Calculated properties

Task: estimate the r2SCAN result for orthorhombic TlPd₂TiO₅ (Pmma, no. 51).
Answer: crystal density 7.90 g/cm³, ΔE vs. competing phases 115 meV atom⁻¹, cohesive energy (E_coh) 4.73 eV atom⁻¹ and DOS at E_F 0.24 per eV per atom

Q: What does r2SCAN+rVV10 give for hexagonal VAs (P6₃/mmc, no. 194)?
A: The crystal density is 6.47 g/cm³, the cohesive energy (E_coh) is 4.67 eV atom⁻¹ and the DOS at E_F is 0.304 per eV per atom.
In the lab, VAs (Pnma) shows a density of 6.28 g/cm³.

Task: estimate the r2SCAN result for triclinic Na₂Ba₅Sr₁₀Si₃₂ (P1, no. 1).
Answer: crystal density 3.18 g/cm³, ΔE vs. competing phases 38 meV atom⁻¹ and cohesive energy (E_coh) 4.03 eV atom⁻¹

Q: What does r2SCAN give for hexagonal Cu₅Si₂ (P6₃cm, no. 185)?
A: The crystal density is 7.34 g/cm³, the ΔE vs. competing phases is 49 meV atom⁻¹, the cohesive energy (E_coh) is 4.14 eV atom⁻¹ and the DOS at E_F is 0.29 per eV per atom.

Task: estimate the r2SCAN result for hexagonal SiBi (P6₃/mmc, no. 194).
Answer: crystal density 6.19 g/cm³ and cohesive energy (E_coh) 3.24 eV atom⁻¹

Task: estimate the r2SCAN+rVV10 result for monoclinic ordered Sn₀.₅Si₀.₅O₂ (P2, no. 3).
Answer: crystal density 4.64 g/cm³, ΔE vs. competing phases 93 meV atom⁻¹ and cohesive energy (E_coh) 5.69 eV atom⁻¹

Task: estimate the r2SCAN+U+rVV10 result for orthorhombic PbFeO(BO₃) (Pnma, no. 62).
Answer: crystal density 6.46 g/cm³ and ΔE vs. competing phases -1 meV atom⁻¹

Task: estimate the r2SCAN+U result for tetragonal ScTiOsO₆ (P4₂nm, no. 102).
Answer: crystal density 6.29 g/cm³ and ΔE vs. competing phases 8 meV atom⁻¹